DFT results

- AlSiP3 in Pnma: r2SCAN optical dielectric constant calculated with r2SCAN 11.96
- praseodymium indate perovskite: r2SCAN optical dielectric constant calculated with r2SCAN 4.43
- Cu2MgGeSe4 in I-4: r2SCAN optical dielectric constant calculated with r2SCAN 9.95
- Hf2ZrN4 in C2/m: r2SCAN optical dielectric constant calculated with r2SCAN 8.82
- scheelite-type strontium molybdate(VI) in I41/a: r2SCAN optical dielectric constant calculated with r2SCAN 3.46
- Cu2Ga2Te3S in C2: r2SCAN optical dielectric constant calculated with r2SCAN 10.68
- Cs10BiAsS8Cl4 in Imm2: r2SCAN optical dielectric constant calculated with r2SCAN 2.97
- hexaindium heptasulfide in P21/m: r2SCAN optical dielectric constant calculated with r2SCAN 8.76
- Ag3NSeO3 in R3c: r2SCAN optical dielectric constant calculated with r2SCAN 5.13
- La3Si2O7Cl3 in P21: r2SCAN optical dielectric constant calculated with r2SCAN 3.59
- Sr3AlHO4 in I4/mcm: r2SCAN optical dielectric constant calculated with r2SCAN 3.46
- P4O3S6 in P21/m: r2SCAN optical dielectric constant calculated with r2SCAN 3.76
- Zn2GeS4 in I-4: r2SCAN optical dielectric constant calculated with r2SCAN 5.71
- YCuOSe in P4/nmm: r2SCAN optical dielectric constant calculated with r2SCAN 7.00
- Zn2AlO2N in Cmc21: r2SCAN optical dielectric constant calculated with r2SCAN 4.14
- wurtzite-stannite CZSiS: r2SCAN optical dielectric constant calculated with r2SCAN 6.69